Computed values

At the DFT (PBEsol) level, K$_{3}$TiTa$_{2}$O$_{9}$ (P$\bar{3}$m1, trigonal) shows a density of states within about 0.4 eV of the Fermi level of 0.374 states/eV per atom.
According to DFT (PBEsol), BiPd$_{8}$Pt$_{2}$ (C2/m) has a density of states within about 0.4 eV of the Fermi level of 1.218 states/eV per atom, a shear modulus (Hill average) of 48.24 GPa, a Young's modulus (Hill average) of 133.9 GPa, a Poisson's ratio (Hill average) of 0.387, a longitudinal speed of sound in a polycrystal of 4.290 km/s and a transverse speed of sound in a polycrystal of 1.839 km/s.
At the rVV10 level, a S atom occupying a Se lattice site ($\mathrm{S_{Se}}$) (site 1 of 2) in Ge$_{5}$Se$_{6}$ (C2/m) (5.56% S substitution) shows a density of states within about 0.4 eV of the Fermi level of 0.418 states/eV per atom.
According to MS-B86bl, ordered CdS$_{0.6}$Se$_{0.4}$ (Immm) has a density of states within about 0.4 eV of the Fermi level of 0.177 states/eV per atom.
At the HSE12 level, Ru$_{2}$EuSi$_{2}$ (I4/mmm) shows a density of states within about 0.4 eV of the Fermi level of 0.208 states/eV per atom, a spin polarisation near the Fermi level of 29.58 % and a largest spin moment on one atom of 6.963 μB.
According to DFT-LDA, a neutral vacant Sr site ($\mathrm{Va_{Sr}}$) (8-fold site) in Sr$_{5}$Si$_{2}$As (I4/mcm) (32-atom supercell) has a density of states within about 0.4 eV of the Fermi level of 0.419 states/eV per atom.
At the HISS level, a neutral vacant C site ($\mathrm{Va_{C}}$) (next to 6 Hf) in Zr$_{2}$Hf$_{2}$C$_{3}$O (R$\bar{3}$m) (32-atom supercell) shows a density of states within about 0.4 eV of the Fermi level of 0.212 states/eV per atom.
According to DFT (PBEsol), Mg4In5Ga (P4/mmm) has a density of states within about 0.4 eV of the Fermi level of 0.386 states/eV per atom.